Computed values

When amorphous Ge50S35Te15 is calculated with r2SCAN with HSE06's shift (remark: a learned potential made the glass), the index of refraction (n) for 1550 nm light is 3.639.